{"compound": "BaPdS2", "space_group": "Cmcm", "system": "(001) biaxial strain, ε∥ = -3%, ε⊥ = 0", "method": "PBE0", "computed energy gap [eV]": 2.17}
{"compound": "Sc3IrGaAl2SnGe", "space_group": "Ima2", "method": "HSE", "computed energy gap [eV]": 0.00}